First-principles data

Calculations on SiCO4 (space group C2) with HSE06@PBE yield a theoretical bandgap of 6.89 eV. In the lab, unstrained AlN (zincblende, F-43m) shows a band gap of 5.34 eV. Calculations on cubic AlN (space group F$\bar{4}$3m, no. 216) ((111) biaxial strain, ε = +0.75%) with HSE06@PBE yield a theoretical bandgap of 4.55 eV. With LAK, we obtain for orthorhombic W$_3$C (space group Pnma, no. 62) (-2.4% biaxial strain parallel to (010), zero out-of-plane strain) a theoretical bandgap of 0.00 eV. Calculations on rhombohedral ordered Cd$_{0.4}$Zn$_{0.6}$S (space group R3m, no. 160) ((11$\bar{2}$0) biaxial strain, ε = -3%) with WC yield a theoretical bandgap of 1.54 eV.